| compound | system | functional | In–O distance to the leaving group [Å] | magnitude of the imaginary frequency ν‡ [cm-1] |
|---|---|---|---|---|
| third transition state for cleavage of the In–O bond in the In2O3 cluster model In(OH)F(H2O)-OIn(OH)2(H2O) by HF2⁻ in aqueous solution | 3 further explicit waters, etchant at 1 mol/L, a path on which the metal first binds the new group; at this point: In-O breaks | B3LYP-D4/C-PCM | 3.161 | 68 |